Simulation summary

compound  space group  method  remark  energy of mixing from MnAl2 and MnIn2 in the P4/mmm structure [meV/atom]
In$_{3}$AlMn$_{2}$  Fmmm  DFT (r2SCAN)  doubtful: the cell and its end members may not have kept one structure  55.43